Simulation summary

| Formula | Symmetry | Case | Functional | Calculated E$_g$^dir [eV] |
|---|---|---|---|---|
| Al$_3$Ga$_3$P$_2$As$_4$ | P3m1, #156 | shear strain of +1.12% between the [1$\bar{1}$00] and [0001] directions | HSE06@PBE | 1.795 |
| Zn$_3$Mg$_2$SeTe$_4$ | Imm2, #44 | - | revPBE+D3 | 1.776 |